Within HSE06, a regular Si atom (as a self-trapping site) near the interface of amorphous HfO2 on amorphous SiO2 (within a-SiO₂, 2.9 Å beyond interface 1, first shell of 4 O) (remark: one site in one model; one charge is only metastable; a nearby site is lower; not converged with the cell's size; this method missed its lab check; includes rebonding) is found to have a mass-weighted displacement ΔQ between the charge states (0/-2) of 12.3 amu^½ Å.
The complex formed by an O vacancy and a Hf vacancy (V_O–V_Hf) in monoclinic hafnium oxide (O site in a shell of 3 Hf, mean radius 2.08 Å, charge states +2 and +1 with net moments of 2 μB and 1 μB respectively) was studied in HISS, where its mass-weighted displacement ΔQ between the charge states (+2/+1) equals 3.21 amu^½ Å and its largest displacement of an atom between the charge states (+2/+1) equals 0.21 Å.
The complex formed by the N interstitial and S on the C site (Nᵢ–S_C) in 4H-silicon carbide (space group P6₃mc, #186) (at a hexagonal (h) C lattice site, total spin moment 0 μB in the +1 charge state and 1 μB in the 0 charge state, a metastable rather than ground state in the 0 charge state) was studied in HISS (remark: one charge is never the lowest (negative U)), where its mass-weighted displacement ΔQ between the charge states (+1/0) equals 1.33 amu^½ Å and its largest displacement of an atom between the charge states (+1/0) equals 0.21 Å.
Mn on the Zr site (Mn_Zr) in monoclinic zirconia (space group P2₁/c, #14) (total magnetization (μB): 1 for q = +2, 2 for q = +1) was studied in HISS (remark: the spin is unsure; may be a broken-symmetry spin state), where its mass-weighted displacement ΔQ between the charge states (+2/+1) equals 2.57 amu^½ Å and its largest displacement of an atom between the charge states (+2/+1) equals 0.14 Å.